Simulation summary

[HSE06] orthorhombic Ba2Au5Sb3 in Ibam: calculated band gap = 0.0 eV
[r2SCAN+rVV10] rhombohedral La4Ir2Te in R-3m, 193Ir Mössbauer spectroscopy: isomer shift against Ir metal (Ir) = 3.67 mm/s
[r2SCAN] monoclinic Y2Ni3Al9 in C2/c: mean Bader basin volume (Y) = 15.5 Å³, mean Bader basin volume (Ni) = 25.1 Å³, mean Bader basin volume (Al) = 12.6 Å³
[r2SCAN] tetragonal Hf2CuAl in P4/mmm: nearest neighbours (Hf–Cu) = 2.80 Å, nearest neighbours (Hf–Al) = 2.94 Å
[HSE06] trigonal NaAgSnCl6 in P-31c: calculated least direct gap = 2.85 eV, calculated band gap with spin-orbit coupling = 2.83 eV, calculated least direct gap with spin-orbit coupling = 2.83 eV
[r2SCAN] monoclinic LaCoGa in C2/m: bulk modulus = 61 GPa
[r2SCAN] monoclinic NaErP4O12 in P21/c: mean Bader charge (Na) = 0.91 e, mean Bader charge (Er) = 2.38 e, mean Bader charge (P) = 3.88 e, mean Bader charge (O) = -1.57 e
[r2SCAN] cubic HfCu4In in F-43m: elastic constant (C11) = 176 GPa, elastic constant (C12) = 130 GPa, elastic constant (C44) = 74.7 GPa
[r2SCAN] Ca2AuGa in Amm2: permittivity at 633 nm (ε1) = -6.3, permittivity at 633 nm (ε2) = 9.5
[r2SCAN+rVV10] monoclinic CsBiSiS4 in P21/c: elastic constant (C44) = 12.2 GPa, elastic constant (C55) = 19.1 GPa, elastic constant (C66) = 10.2 GPa, elastic constant (C15) = 0.6 GPa, elastic constant (C25) = -2.1 GPa, elastic constant (C35) = -12.3 GPa
[r2SCAN] Ni3PdGa3Al in R3: interband ε2 (0.5 eV) = 37, interband ε2 (0.75 eV) = 53, interband ε2 (1 eV) = 34, interband ε2 (1.25 eV) = 30, interband ε2 (1.5 eV) = 27, interband ε2 (2 eV) = 21
[r2SCAN] tetragonal MgNi4Ga8 in I4/mmm: nearest neighbours (Ni–Ga) = 2.47 Å, nearest neighbours (Mg–Ga) = 2.82 Å